Simulation summary

Q: What does r2SCAN+rVV10 give for Cr2V5Zr in I4/mmm, no. 139?
A: The DOS within ~0.2 eV of EF is 1.542 states/eV per atom.

Q: What does PBEsol give for Pt6TaMg in P4/mmm, no. 123?
A: The DOS within ~0.2 eV of EF is 0.512 states/eV per atom, the VRH shear modulus G is 113.3 GPa, the E_VRH is 294.7 GPa, the c11 is 363.6 GPa, the c12 is 185.1 GPa and the c13 is 190.8 GPa.